At the HSE06 hybrid DFT level, W2Ti4C5Si [P3m1] (on the lattice of W2Mo4C5Si) shows an electronic density of states near the Fermi level (within about 0.4 eV) of 0.363 states/eV per atom.

According to LDA (VWN), Pt3Se4Te2 [C2/m] has an electronic density of states near the Fermi level (within about 0.4 eV) of 0.333 states/eV per atom.

According to r2SCAN+D3(BJ)-ATM, SrMgZn2Ge2 [C2/m] has an electronic density of states near the Fermi level (within about 0.4 eV) of 0.131 states/eV per atom.

At the HSE06 hybrid DFT level, Bi3Sc4Te [Cmmm] shows an electronic density of states near the Fermi level (within about 0.4 eV) of 0.316 states/eV per atom, a polycrystalline shear modulus in the Voigt-Reuss-Hill approximation of 38.33 GPa, a Young's modulus (Voigt–Reuss–Hill average) of 96.32 GPa, a Poisson's ratio (Hill) of 0.256, a longitudinal wave speed cL in a polycrystal of 3.994 km/s and a polycrystalline transverse sound velocity of 2.286 km/s.

At the mBEEF level, IrPt10Rh [I4/mmm] shows an electronic density of states near the Fermi level (within about 0.4 eV) of 1.431 states/eV per atom.

According to r2SCAN meta-GGA, ordered TaPTe0.5Se0.5 [C2] has an electronic density of states near the Fermi level (within about 0.4 eV) of 0.387 states/eV per atom, a highest zone-center phonon frequency of the computed cell of 336.1 cm-1 and an E_mix (ref. TaPSe and TaPTe, both Immm) of 31.50 meV/atom.

At the MS1 level, Li2NaS6Se3 [Imm2] shows an electronic density of states near the Fermi level (within about 0.4 eV) of 0.191 states/eV per atom.

At the r2SCAN meta-GGA level, Pd2Zr [Fmmm] shows an electronic density of states near the Fermi level (within about 0.4 eV) of 0.516 states/eV per atom and a highest zone-center phonon frequency of the computed cell of 199.5 cm-1.

At the HSE12 level, Bi2Sb4As3Se3 [P-1] shows an electronic density of states near the Fermi level (within about 0.4 eV) of 0.342 states/eV per atom.

According to DFT (PBEsol), AlB4Hf [P6/mmm] (superlattice with a 1 + 1 repeat) has an electronic density of states near the Fermi level (within about 0.4 eV) of 0.188 states/eV per atom, an unscreened plasma energy averaged over polarisation directions of 5.532 eV, an intraband plasma frequency ωp (E ∥ ab) of 5.502 eV, a c-axis unscreened plasma energy of 5.593 eV, a direction-averaged resistivity scaling figure of merit (ρ0λ) of 12.31 10⁻¹⁶ Ω m² and a basal-plane ρλ of 11.89 10⁻¹⁶ Ω m².

According to DFT (PBEsol), Au3Sb2Sn [Fmmm] has an electronic density of states near the Fermi level (within about 0.4 eV) of 0.458 states/eV per atom.

According to SCAN+rVV10, PtSe2Te2Zr [Cm] has an electronic density of states near the Fermi level (within about 0.4 eV) of 0.203 states/eV per atom.

According to r2SCAN meta-GGA, Ag2InTi3 [P4/mmm] has an electronic density of states near the Fermi level (within about 0.4 eV) of 0.751 states/eV per atom, a DOS spin polarization near EF of 12.27 %, a highest zone-center phonon frequency of the computed cell of 226.0 cm-1 and a maximum local spin moment of 0.990 Bohr magnetons.

According to rMS-RPBEl, GeTe2 [I4/mcm] (remark: doubtful) has an electronic density of states near the Fermi level (within about 0.4 eV) of 0.337 states/eV per atom.

According to r2SCAN meta-GGA, HfP2Y [C2/m] has an electronic density of states near the Fermi level (within about 0.4 eV) of 0.332 states/eV per atom.

According to DFT-LDA, LaRhGe3 [Fmm2] has an electronic density of states near the Fermi level (within about 0.4 eV) of 0.333 states/eV per atom.

At the HSE06 hybrid DFT level, NiP2PdRu2 [P-4m2] (remark: doubtful) shows an electronic density of states near the Fermi level (within about 0.4 eV) of 0.391 states/eV per atom.

At the WC level, SiTeY2 [C2/m] shows an electronic density of states near the Fermi level (within about 0.4 eV) of 0.329 states/eV per atom.

At the r2SCAN+rVV10+SOC level, AsGa6N2P3 [P3m1] ((0001)-plane biaxial strain: +1%) shows an electronic density of states near the Fermi level (within about 0.4 eV) of 0.047 states/eV per atom, a strain energy of 2.348 meV/atom and an average of the two in-plane principal stresses (tension taken as positive) of 2.113 GPa.

According to SCAN+rVV10, RuSi [R-3m] has an electronic density of states near the Fermi level (within about 0.4 eV) of 0.122 states/eV per atom.

At the r2SCAN+D3(BJ)-ATM level, Nb5Mo [Cmmm] shows an electronic density of states near the Fermi level (within about 0.4 eV) of 1.156 states/eV per atom.

At the r2SCAN+D3(BJ) level, 3R-NbS2 [R3m] shows an electronic density of states near the Fermi level (within about 0.4 eV) of 0.701 states/eV per atom and a highest zone-center phonon frequency of the computed cell of 392.7 cm-1.

At the MS-B86bl level, CdGe2P4Pb [I-4] shows an electronic density of states near the Fermi level (within about 0.4 eV) of 0.148 states/eV per atom.

According to DFT (PBEsol), Zr5MoC2N4 [P-6m2] has an electronic density of states near the Fermi level (within about 0.4 eV) of 0.362 states/eV per atom, a polycrystalline shear modulus in the Voigt-Reuss-Hill approximation of 132.2 GPa, a Young's modulus (Voigt–Reuss–Hill average) of 338.4 GPa, an elastic stiffness c11 of 463.4 GPa, an elastic stiffness c12 of 150.9 GPa and an elastic stiffness c13 of 145.7 GPa.